Calculated properties

- clean NiSi(010) (Pnma setting, b the shortest axis), surface Si atom (bonded to 4 Ni, and to Cl and Nb of the adsorbate; 0.1 Å above the adsorbate-free surface's top heavy atom; one of 2 alike) beside reacted NbCl5 (split into Cl3Nb (on Ni and Si), Cl (on Si) and Cl (on Ni and Si)), adsorbed at an areal density of 0.89/nm²: r2SCAN on r2SCAN+rVV10 geometries (remark: the thin slab distorts; the surface is metastable, as it has a lower form; other products may be lower) ground-state QTAIM charge of Si 0.80 e, Bader charge of Si with the core hole (hole charge included) 0.11 e
- bare (100)-oriented silicon surface with asymmetric dimers in a primitive (2×2) pattern, surface Si atom (bonded to 3 Si, and to N of the adsorbate; 0.5 Å below the adsorbate-free surface's top heavy atom) beside intact adsorbed EtNH2, adsorbed at an areal density of 0.85/nm²: r2SCAN on r2SCAN+rVV10 geometries ground-state QTAIM charge of Si 0.16 e, Bader charge of Si with the core hole (hole charge included) -0.57 e
- 4H-SiC (P6₃mc), oxygen at the carbon position next to scandium at the silicon position, 4H phase, q = -1, C and Si lattice sites with 4 C–Si distances of 1.88–1.90 Å and 4 Si–C distances of 1.88–1.89 Å, respectively: DFT-r2SCAN mean Bader charge on 2 Si atoms at 2.2 Å from the defect centre 2.84 e, Bader charge on a single C atom at 2.5 Å from the defect centre -2.64 e, Bader charge on a single Si atom at 2.5 Å from the defect centre 1.66 e, mean Bader charge on 2 C atoms at 2.9 Å from the defect centre -2.63 e, mean Bader charge on 2 C atoms at 3.0 Å from the defect centre -2.75 e, Bader charge on a single C atom at 3.4 Å from the defect centre -2.77 e
- fluorinated wurtzite ZnO(10-10), with 11.9 F per nm², Si atom (in C3H9Si; bonded to 3 C, and to F of the surface) of reacted SiMe3Cl (split into C3H9Si (on F) and Cl (on Zn)), coverage 0.75 per nm²: r2SCAN on r2SCAN+rVV10 geometries (remark: the surface is metastable, as it has a lower form; other products may be lower) ground-state QTAIM charge of Si 2.90 e, Bader charge of Si with the core hole (hole charge included) 2.08 e, core-hole-induced increase in the adsorbate's Bader electron count (overestimates CT) 0.18
- amorphous SiO₂ after drying, with 1.4 free OH/nm² and exposed, strained Si centers, surface Si atom (bonded to 4 O, and to C of the adsorbate; 1.4 Å below the adsorbate-free surface's top heavy atom) beside intact adsorbed HfCp2Me2, adsorbed at an areal density of 0.69/nm²: r2SCAN on r2SCAN+rVV10 geometries (remark: one small patch, and a learned potential made the glass; the surface is metastable, as it has a lower form; partly dissociated, with a bond stretched by over 18%; at best metastable, as a reacted form is lower) ground-state QTAIM charge of Si 3.17 e, Bader charge of Si with the core hole (hole charge included) 3.03 e
- surface-fluorinated (1̄11)-oriented monoclinic HfO₂ (fluorine areal density 18.3 nm⁻²), Si atom (bonded to H and 3 N) of intact adsorbed SiH(NMe2)3, adsorbed at an areal density of 0.76/nm²: r2SCAN on r2SCAN+rVV10 geometries (remark: the surface is metastable, as it has a lower form; a bond of the surface opens) ground-state QTAIM charge of Si 2.93 e, Bader charge of Si with the core hole (hole charge included) 2.63 e, core-hole-induced increase in the adsorbate's Bader electron count (overestimates CT) 0.11
- cubic Y₂O₃, silicon at the yttrium position next to a hydrogen interstitial defect, charge +2, on the Y site with 6 O at 2.25 to 2.33 Å, atom: Si with 4 O at 1.68 to 1.69 Å, part of the defect: DFT-r2SCAN Si Bader charge q (ground state) 3.16 e
- Si₀.₅Ge₀.₅(100)-(2×1) slab whose dimer atoms each carry one H, surface Si atom (bonded to 2 H and 2 Si; 0.1 Å below the adsorbate-free surface's top heavy atom) beside intact adsorbed CH2, adsorbed at an areal density of 0.82/nm²: r2SCAN on r2SCAN+rVV10 geometries (remark: one random arrangement of the alloy; partly dissociated, with a bond stretched by over 18%; at best metastable, as a reacted form is lower; a bond of the surface opens) ground-state QTAIM charge of Si 0.94 e, Bader charge of Si with the core hole (hole charge included) -0.15 e